First-principles data

PBEsol predicts that KV2S2O (P4/mmm) (+1.6% biaxial strain in the (001) plane) has a total magnetic moment per atom of 0.00 Bohr magnetons per atom.
HSE06+D3(BJ) predicts that CuNCO (No. 148) has a calculated minimum direct band gap of 4.233 eV.
HISS gives ordered MoZrS2.5Te1.5 (No. 156) a calculated band gap of 0.00 eV.
GAM gives InGaO3 (No. 10) (remark: doubtful) a m_h* (harmonic average over directions) of 1.661 m_e.
MVS predicts that Fe5Si (Cmmm) has a density of electronic states g(E) within roughly 0.2 eV on either side of the Fermi level of 0.631 states/eV per atom, a spin polarisation near the Fermi level of -45.04 % and a maximum site-projected spin moment of 2.686 μB.
PBEsol predicts that Li2SiSe3 (No. 9) (remark: doubtful) has an effective mass of electrons of 0.37 m_e.
HSE06 predicts that TiPt (No. 166) has a density of electronic states g(E) within roughly 0.4 eV on either side of the Fermi level of 0.925 states/eV per atom.
HSE12s gives ordered NbSSe0.5Te0.5 (No. 6) (constrained to the Ti2S2SeTe lattice) a calculated band gap of 0.00 eV.